transition-state theory on HSE06-D3(BJ)//r2SCAN+rVV10 with a CCSD(T) cluster correction run on low-cristobalite SiO₂(101) carrying 4.9 single (Q³) SiOH groups per 100 Å², reaction O-AlMe2* + tBuOH → O-AlMe(OtBu)* + CH4 (co-reactant's ligand exchange; following O-H* + AlMe3 → O-AlMe2* + CH4; the grafted Al is bonded to one O and one OH of the surface), 1.63 nm² supercell (remark: r2SCAN+rVV10 missed its lab check on barriers) finished: log10 of the rate constant of crossing the barrier in s⁻¹ (from the adsorbed state, 100 °C) = 0.3, log10 of the rate constant of crossing the barrier in s⁻¹ (from the adsorbed state, 200 °C) = 2.9, log10 of the rate constant of crossing the barrier in s⁻¹ (from the adsorbed state, 300 °C) = 4.6, log10 of the rate constant of crossing the barrier in s⁻¹ (from the adsorbed state, 400 °C) = 5.8
transition-state theory on RPBE//r2SCAN+rVV10 run on otherwise hydrogen-terminated Ge(001) 2x1 surface, reaction SnCl2(g) → SnCl2* (addition to dangling bonds; the Sn atom bridges the two sites) at the two atoms of one dimer (bare Ge and bare Ge), 2.56 nm² surface cell (remark: r2SCAN+rVV10 missed its lab check on barriers; a barrierless path may exist; a lower path may exist) finished: log10 of the rate constant of crossing the barrier in s⁻¹ (from the adsorbed state, 300 °C) = 6.5, log10 of the rate constant of crossing the barrier in s⁻¹ (from the adsorbed state, 400 °C) = 7.5, log10 of the rate constant of crossing the barrier in s⁻¹ (from the adsorbed state, 500 °C) = 8.2
transition-state theory on HSE06-D3(BJ)//r2SCAN+rVV10 run on otherwise bare GaSb(110), reaction AsH2C(CH3)3(g) + CH3* → AsHC(CH3)3* + CH4(g) (exchange with a surface group; the molecule's H atom bonds to the surface group's C atom, and the rest of the molecule stays on the surface) at a surface Ga atom, H on an adjacent Sb, 1.58 nm² surface cell (remark: not checked against measurements) finished: log10 of the rate constant of crossing the barrier in s⁻¹ (from the adsorbed state, 400 °C) = 3.0, log10 of the rate constant of crossing the barrier in s⁻¹ (from the adsorbed state, 550 °C) = 4.7, log10 of the rate constant of crossing the barrier in s⁻¹ (from the adsorbed state, 700 °C) = 5.9
transition-state theory on RPBE//r2SCAN+rVV10 run on Si₀.₅Ge₀.₅(100) fully covered by OH–Si–Ge–H dimers, with the adsorbates on alternating sides of the row, etch step (*Ge)2(*GeH)Si(OH) + HF(g) + HF(g) → (*Ge)2(*GeH)SiF + HF(g) + H2O(g) (HF replacing OH, with a second HF as the proton's relay), fourfold-coordinated Si, initially 1.66 Å from O and 2.39/2.39/2.46 Å from its Ge neighbors, 1.66 Å bond dissociates, 1.22 nm² simulation cell (remark: r2SCAN+rVV10 missed its lab check on barriers; one random arrangement of the alloy) finished: log10 of the rate constant of crossing the barrier in s⁻¹ (from the adsorbed state, 25 °C) = -3.5, log10 of the rate constant of crossing the barrier in s⁻¹ (from the adsorbed state, 250 °C) = 3.2, log10 of the rate constant of crossing the barrier in s⁻¹ (from the adsorbed state, 600 °C) = 6.6
transition-state theory on rev-vdW-DF2//r2SCAN+rVV10 run on ScF3(100) at its sixfold site, ligand transfer F* + AlCl(CH3)2 → CH3* + AlFCl(CH3), which hands CH3 to a top Sc atom (originally bonded to 6 F), 1.62 nm² cell (remark: r2SCAN+rVV10 missed its lab check on barriers; a higher saddle may lie on the way; the products lie above the transition state) finished: log10 of the rate constant of crossing the barrier in s⁻¹ (from the start of the path, 150 °C) = 5.4, log10 of the rate constant of crossing the barrier in s⁻¹ (from the start of the path, 250 °C) = 6.7, log10 of the rate constant of crossing the barrier in s⁻¹ (from the start of the path, 350 °C) = 7.7
transition-state theory on rev-vdW-DF2//r2SCAN+rVV10 run on β-Si₃N₄(0001) surface with 6.0 NH₂/nm² and 6.0 NH/nm², reaction N-AlMe(NH2)* + NH3 → N-Al(NH2)2* + CH4 (co-reactant's ligand exchange; following N-H* + AlMe3 → N-AlMe2* + CH4 and then N-AlMe2* + NH3 → N-AlMe(NH2)* + CH4; the grafted Al is bonded to one N and two NH2 of the surface), 1.50 nm² supercell (remark: r2SCAN+rVV10 missed its lab check on barriers) finished: log10 of the rate constant of crossing the barrier in s⁻¹ (from the adsorbed state, 300 °C) = -0.7, log10 of the rate constant of crossing the barrier in s⁻¹ (from the adsorbed state, 400 °C) = 1.1
transition-state theory on r2SCAN+rVV10 run on otherwise H-covered Si(110), reaction SiHCl3(g) → SiHCl2* + Cl* (dissociative adsorption) at two top atoms that face each other across a trough (bare Si and bare Si), 1.25 nm² cell (remark: this method missed its lab check on barriers) finished: log10 of the rate constant of crossing the barrier in s⁻¹ (from the adsorbed state, 800 °C) = 10.3
transition-state theory on rev-vdW-DF2//r2SCAN+rVV10 run on unpassivated Pt(111) surface, reaction TiCl4 → TiCl3* + Cl* (dissociative adsorption), 1.07 nm² surface cell (remark: r2SCAN+rVV10 missed its lab check on barriers; its electronic state is in doubt) finished: log10 of the rate constant of crossing the barrier in s⁻¹ (from the adsorbed state, 100 °C) = 9.3, log10 of the rate constant of crossing the barrier in s⁻¹ (from the adsorbed state, 200 °C) = 10.1, log10 of the rate constant of crossing the barrier in s⁻¹ (from the adsorbed state, 300 °C) = 10.7, log10 of the rate constant of crossing the barrier in s⁻¹ (from the adsorbed state, 400 °C) = 11.0